DFT results

Q: What does DD-RSH-CAM give for a substitutional C impurity at the O site in Bi2O6Se (space group Ccce) (site 16i at 0.16 0.18 0.41)?
A: The double donor level (+1/+2) above Ev is 2.36 eV, the double donor level (+1/+2) below Ec is 1.97 eV, the donor level (0/+1) above Ev is 2.71 eV and the donor level (0/+1) below Ec is 1.62 eV.

Q: What does HSE06 give for a substitutional Cl impurity at the O site in beta-lead(II) oxide?
A: The donor level (0/+1) above Ev is 2.96 eV and the donor level (0/+1) below Ec is 0.00 eV.

Q: What does r2SCAN+U give for a random solid solution of LuV0.5Co0.5O3 (space group Pnma)?
A: The average nearest-neighbor distance d(V–O) is 1.97 angstrom and the average nearest-neighbor distance d(Co–O) is 2.01 angstrom.

Q: What does r2SCAN give for the (001) surface of Ca2Ge (space group Pnma) (ending in Ca over Ge, from the bulk band edges)?
A: The electron affinity χ is 2.00 eV.